Simulation summary

compound  space group  theory  E_f [eV/atom]
Mg2CdZnSe4  R3m  DFT-PBEsol  -0.90